Computed values

alumina (Al2O3), Al PKA, α-Al2O3 structure type, 6 coordinating O atoms, supercell of 190 atoms at 0 K, launched along [0.57 0.43 -1 -0.31] with 39.1 eV of kinetic energy, 3° from the vector to a coordinating atom, O atom 1.9 Å ahead lying 0.1 Å off the recoil line, individual trajectory / HSE06 on r2SCAN geometries (remark: not checked against measurements) / potential energy over the perfect crystal's (at the trajectory's highest frame) 26.76 eV
cubic silicon (Si) (Fd-3m, cubic), Si PKA, PKA coordinated by 4 Si, 144-atom supercell, 0 K, recoil direction [0.84 -0.49 -1], 15° from the direction to a bonded neighbor, impact parameter 0.6 Å with the Si atom 2.3 Å ahead, single trajectory, PKA energy 14.3 eV / RPBE on r2SCAN geometries (remark: not checked against measurements) / potential energy over the perfect crystal's (at the trajectory's highest frame) 10.85 eV